First-principles data

At the PBEsol level, ordered Na0.5Li0.5InTe2 (space group I-4) shows a static relative permittivity of 9.6.
At the r²SCAN+D3(BJ)-ATM level, Li6SbO5I (space group F-43m) shows a static relative permittivity of 8.8.
According to r²SCAN+D3(BJ), ordered MgSn0.5Ge0.5O3 (space group C2/m) has a static relative permittivity of 17.2.
At the LDA level, LaYO2H2 (space group P-4m2) (2 + 2 superlattice) shows a static relative permittivity of 16.2.
At the PBEsol level, ordered Rb0.5K0.5Sr0.75Ca0.25Bi (space group Fmm2) (on the lattice of Rb2K2Sr3CaSb4) (remark: doubtful) shows a static relative permittivity of 14.0.
At the r2SCAN level, LuMoO4Cl (space group P-1) shows a static relative permittivity of 9.0.
According to r2SCAN, ordered BeZnS1.75Se0.25 (space group P3m1) has a static relative permittivity of 8.0.
At the r²SCAN+D3(BJ)-ATM level, BaSrTa2N2O4 (space group I4mm) shows a static relative permittivity of 34.1.
At the r2SCAN level, MgGeP2O8 (space group C2/m) (+2% uniaxial strain along [001], other dimensions held) shows a static relative permittivity of 9.2.
At the r2SCAN level, CsLaS2O8 (space group P-3m1) shows a static relative permittivity of 6.7.
At the PBEsol level, ordered CaSe0.8Te0.2 (space group I4/m) (-1% biaxial strain in the (001) plane) shows a static relative permittivity of 12.3.
At the r2SCAN level, YScO2S (space group P4mm) shows a static relative permittivity of 13.2.